[DFT-r2SCAN] a Ge dangling bond (backed by two Si and one Ge) with added OH near the interface of SiO2 on relaxed Si0.25Ge0.75(001), 0.9 Å into the Si0.25Ge0.75 from interface 1 (remark: one site in one model; one charge is only metastable; a lower structure may be missing; the passivant also bonds to other atoms; its rebonding leaves an atom further out short of a bond; the same calculation in HSE06 missed its lab check): (+1/0) charge transition level above the VBM of Si0.25Ge0.75 = -0.83 eV